Computed values

Q: What does ωB97X-D3(BJ) give for gas-phase protolytic ligand exchange between TiF4 and CH3C(O)OH forming Ti(CH3C(O)O)F3 and HF?
A: The entropy of activation at 298 K and 1 bar (singlet pathway, from separated reactants) is -160.1 J/(mol K) and the vibrational zero-point component of Δ‡H on the singlet PES referenced to the separated reactants is -0.1 kJ mol⁻¹.